DFT results

r²SCAN gives tetragonal As₂BaNi₂ [I4/mmm] a shear modulus of 28.6 GPa, an E-modulus of 75.6 GPa, a Poisson's ratio of 0.32, a density of 6.68 g/cc, a bulk modulus under hydrostatic loading of 69.8 GPa and a universal anisotropy of 1.1.
r²SCAN predicts that Sr2BN2Br [R-3m] has a shear modulus of 17.5 GPa, an E-modulus of 46.9 GPa, a Poisson's ratio of 0.34, a density of 3.75 g/cc, a bulk modulus under hydrostatic loading of 48.9 GPa and a universal anisotropy of 0.98. In experiments on Sr2BN2Br (trigonal), the density is 3.77 g/cm³ (X-ray density).
r²SCAN gives AgMoO₆Ti [P1] a shear modulus of 45.5 GPa, an E-modulus of 119 GPa, a Poisson's ratio of 0.31, a density of 5.32 g/cc, a bulk modulus under hydrostatic loading of 81.9 GPa and a universal anisotropy of 1.8.
r²SCAN predicts that Co₄Sc₃Ta [P4/mmm] has a shear modulus of 75.3 GPa, an E-modulus of 188 GPa, a Poisson's ratio of 0.25, a density of 7.50 g/cc, a bulk modulus under hydrostatic loading of 124 GPa and a universal anisotropy of 0.01.
r²SCAN predicts that GeIn₄S₄ [Pa-3] has a shear modulus of 19.4 GPa, an E-modulus of 48.7 GPa, a Poisson's ratio of 0.25, a density of 4.71 g/cc, a bulk modulus under hydrostatic loading of 32.8 GPa and a universal anisotropy of 0.46.
r²SCAN gives Si₃Ti₄V [I4/mcm] a shear modulus of 94.0 GPa, an E-modulus of 236 GPa, a Poisson's ratio of 0.26, a density of 4.63 g/cc, a bulk modulus under hydrostatic loading of 162 GPa and a universal anisotropy of 0.47.
r²SCAN gives Ag₃CuY₄ [P4/mmm] a shear modulus of 31.7 GPa, an E-modulus of 83.0 GPa, a Poisson's ratio of 0.31, a density of 6.68 g/cc, a bulk modulus under hydrostatic loading of 72.7 GPa and a universal anisotropy of 0.06.
r²SCAN predicts that CrCuPd₂ [P4/mmm] has a shear modulus of 59.1 GPa, an E-modulus of 158 GPa, a Poisson's ratio of 0.33, a density of 9.74 g/cc, a bulk modulus under hydrostatic loading of 159 GPa and a universal anisotropy of 1.4.
r²SCAN predicts that IrSZr₃ [Cmcm] has a shear modulus of 65.9 GPa, an E-modulus of 171 GPa, a Poisson's ratio of 0.30, a density of 8.37 g/cc, a bulk modulus under hydrostatic loading of 140 GPa and a universal anisotropy of 0.27.
r²SCAN gives AgCaLaPt [Amm2] a shear modulus of 22.0 GPa, an E-modulus of 59.0 GPa, a Poisson's ratio of 0.34, a density of 7.77 g/cc, a bulk modulus under hydrostatic loading of 59.7 GPa and a universal anisotropy of 0.35.
r2SCAN+rVV10 gives AsY₂ [Pnma] a shear modulus of 40.9 GPa, an E-modulus of 101 GPa, a Poisson's ratio of 0.24, a density of 5.41 g/cc, a bulk modulus under hydrostatic loading of 63.7 GPa and a universal anisotropy of 0.47.
r2SCAN+rVV10 predicts that BaGeRh [P4/nmm] has a shear modulus of 20.5 GPa, an E-modulus of 50.8 GPa, a Poisson's ratio of 0.24, a density of 6.14 g/cc, a bulk modulus under hydrostatic loading of 25.6 GPa and a universal anisotropy of 4.0.